First-principles data

Calculations on a (110)-oriented tetragonal C3Ti2Zr surface (I4/mmm) (4.4 Å thick) with DFT-PBEsol yield an electronic DOS in a window of about ±0.2 eV centered on the Fermi energy of 0.230 states/eV per atom.